formula; space group; functional; remark; magnetic moment per atom [μB per atom]
Sc2Ru5RhAl4; P-3m1, no. 164; SCAN; the magnetic order is undecided; 0.03
Y2RuIr3; R-3m, no. 166; DFT-r2SCAN; -; 0.14